Computed values

compound & system & method & remark & result \\
\hline
isolated slab with 4 metal-atom layers built from bulk antipolar Pbca Hf$_{0.5}$Zr$_{0.5}$O$_2$ in the (100) orientation & indices based on a 10.0 × 5.2 × 5.1 Å unit cell, layered Hf/Zr ordering, bare surfaces & one-shot HSE06 on r2SCAN+rVV10 orbitals and geometries & this method missed its lab check; the k-mesh can miss a band edge & IP (bulk VBM, average of both sides) 8.59 eV \\
a free-standing (010) film of 6 cation layers cut from polar orthorhombic (Pca21) HfO2 & polar axis c, with 1 × (O replaced by 2 Cl) on each face per 26 Å² cell & HSE06 on r2SCAN+rVV10 geometries & not checked against measurements; the k-mesh can miss a band edge & energy from the valence band maximum to the vacuum level (average of both surfaces) 8.32 eV; electron affinity referenced to the mean vacuum level of the two surfaces 3.74 eV; theoretical band gap E$_g$ (counting any surface states) 4.59 eV \\
unsupported ultrathin film of rutile-phase TiO$_2$ (P42/mnm) consisting of 4 cation planes parallel to (110) & 2×1 cell, with 2 × (O replaced by 2 F) on each face per 38 Å² cell & one-shot HSE06 on r2SCAN+rVV10 orbitals and geometries & not checked against measurements; the k-mesh can miss a band edge & energy from the valence band maximum to the vacuum level (average of both surfaces) 9.73 eV \\
vacuum-separated ZrO$_2$ (001) slab containing 8 cation planes and constructed from the non-centrosymmetric orthorhombic structure (space group Pca2_1) & polar axis: c, substitution: O → 2 F, substitutions per face per cell: 2, cell area: 27 Å², face labels: by as-cut polarization & HSE06 on r2SCAN+rVV10 geometries & not checked against measurements; the film left that phase as it relaxed, and what it became depends on the search; the k-mesh can miss a band edge & ionisation energy E$_I$ on the P+ side 8.65 eV; E$_{vac}$ − E$_{VBM}$ at the negative polar surface 8.64 eV; electron affinity (positive polarization face) 3.11 eV; electron affinity (negative polarization face) 3.10 eV; theoretical band gap E$_g$ (counting any surface states) 5.54 eV \\
(0001) slab in vacuum with 3 cation layers cleaved from bulk wurtzite AlN (space group P6_3mc) & bare, faces named by its polarization as cut & HSE06 on r2SCAN+rVV10 geometries & not checked against measurements; the film left that phase as it relaxed, and what it became depends on the search; the k-mesh can miss a band edge & ionisation energy E$_I$ on the P+ side 6.32 eV; E$_{vac}$ − E$_{VBM}$ at the negative polar surface 6.32 eV; electron affinity (positive polarization face) 1.22 eV; electron affinity (negative polarization face) 1.22 eV; theoretical band gap E$_g$ (counting any surface states) 5.10 eV \\
(0001) slab in vacuum with 4 cation layers cleaved from bulk wurtzite ZnO (space group P6_3mc) & 2×2 lateral supercell (A = 36 Å²), F⁻ anions added on the positive polar face and H⁺ cations on the negative one, 2 per face & one-shot HSE06 on r2SCAN+rVV10 orbitals and geometries & not checked against measurements; sensitive to the arrangement of H; the k-mesh can miss a band edge & ionisation energy E$_I$ on the P+ side 7.91 eV; E$_{vac}$ − E$_{VBM}$ at the negative polar surface 6.04 eV; electron affinity (positive polarization face) 4.93 eV; electron affinity (negative polarization face) 3.06 eV; theoretical band gap E$_g$ (counting any surface states) 2.97 eV \\
a free-standing (0001) film of 4 cation layers cut from wurtzite (P63mc) GaN & bare, faces named by its polarization as cut & one-shot HSE06 on r2SCAN+rVV10 orbitals and geometries & not checked against measurements; the film left that phase as it relaxed, and what it became depends on the search; the k-mesh can miss a band edge & ionisation energy E$_I$ on the P+ side 6.09 eV; E$_{vac}$ − E$_{VBM}$ at the negative polar surface 6.08 eV; electron affinity (positive polarization face) 2.47 eV; electron affinity (negative polarization face) 2.45 eV; theoretical band gap E$_g$ (counting any surface states) 3.63 eV \\
vacuum-separated HfO$_2$ (001) slab containing 6 cation planes and constructed from the non-centrosymmetric orthorhombic structure (space group Pca2_1) & polar axis c, 1×2 cell, with 2 × (OH⁻ added on the positive face and H⁺ added on the negative face), doped with 1 Al for Hf and 1 interstitial H per 52 Å² cell, dopants in the outermost cation layer at the polarization's positive face & r2SCAN+rVV10 & not checked against measurements; sensitive to the arrangement of H; the k-mesh can miss a band edge & ionisation energy E$_I$ on the P+ side 6.66 eV; E$_{vac}$ − E$_{VBM}$ at the negative polar surface 5.88 eV; electron affinity (positive polarization face) 2.42 eV; electron affinity (negative polarization face) 1.64 eV; theoretical band gap E$_g$ (counting any surface states) 4.24 eV \\
free-standing fluorite (Fm-3m) CeO$_2$(100) slab with 6 cation layers & H$_2$O adsorbed on both faces, 3 per 29 Å² on each & one-shot HSE06 on r2SCAN+rVV10 orbitals and geometries & this method missed its lab check; some molecules are loosely bound and turn easily; sensitive to the arrangement of H; the k-mesh can miss a band edge & IE from the bulk valence band edge (higher-E$_{vac}$ face) 7.56 eV; E$_{vac}$ − E$_{VBM}$(bulk) on the side with the lower vacuum level 7.28 eV \\
unsupported ultrathin film of rutile-phase SnO$_2$ (P42/mnm) consisting of 5 cation planes parallel to (001) & pristine surface & r2SCAN+rVV10 & not checked against measurements; the k-mesh can miss a band edge & energy from the valence band maximum to the vacuum level (average of both surfaces) 6.70 eV; electron affinity referenced to the mean vacuum level of the two surfaces 5.58 eV; theoretical band gap E$_g$ (counting any surface states) 1.12 eV \\